H/Si(111) at 1 ML coverage (one H atop each surface Si), band of the antisymmetric Hf-Cl stretch of Cl bonded to Hf (2 modes per cell) at the reacting site after the step Si-H* + HfCl4 → Si-HfCl3* + HCl, 1.2 nm² surface cell
functional: DFT (PBEsol)
remark: not checked against measurements; the product may have lower forms; rough, from few k-points
infrared intensity (per cell, summed over both in-plane directions): 180 km/mol